compound  symmetry  theory  remark  ΔE_f [eV/atom]  expt.
AgCuBa2O8  P1  HSE06  -  -0.9  -
Ga7P2AsSb4  R3m  r²SCAN  -  -0.3  -
CoAuSn4  P4/mmm  LDA  -  -0.2  -
LiBO2  I-42d  LDA  -  -2.8  LiBO2 (P21/c): formation enthalpy = -1032.2 kJ/mol (298.15 K)
IrSc4Mg3  P4/mmm  PBEsol  -  -0.3  -
AlGaZnRu  F-43m  HSE06  -  -0.2  -
AlMoV2  Ama2  optPBE-vdW  -  -0.2  -
ordered Ga0.875Al0.125As0.875Sb0.125  R3m  r²SCAN  -  -0.4  -
CoMgO2  P4/mmm  LDA  not the ground state; doubtful  -2.0  -
Hf2SiB6  P6/mmm  LDA+SOC  -  -0.4  -
NbYO4  P2/c  SOGGA11  -  -2.8  -
ordered LaAl0.5In1.5Te3  Cm  LDA  -  -0.7  -
Au4La  I4/mmm  optB86b-vdW  doubtful: it includes the strain energy of another functional's geometry  -0.6  -
Cd4SSe3  P3m1  r²SCAN  -  -0.8  -
V4Si3Ge  R3  SCAN  doubtful: it includes the strain energy of another functional's geometry  -0.4  -
CuPdSc  Cmcm  LDA  doubtful: it includes the strain energy of another functional's geometry  -0.6  -
Al2PtCa  R3m  RPA@r²SCAN  -  -0.8  -
ordered CuGa0.5Al1.5  P-4m2  HSE06  -  -0.1  -
Fr2KAsH2F4  I4/mmm  HSE06  -  -1.6  -
Ca4Pt2FeNiN2  I4/mmm  MS-PBEl  doubtful: it includes the strain energy of another functional's geometry  -0.6  -
CoAuNi  I4mm  HSE06  doubtful: the cell isn't fully relaxed  0.0  -
Nb3Se2  I4/mmm  PET-MAD-S 1.6 (machine-learned potential)  doubtful: it includes the strain energy of another functional's geometry  -0.7  -
Bi4Sb2S3  P-3m1  HSE06+D3(BJ)  -  -0.2  -
TlCuMg4  I422  HSE06  -  0.0  -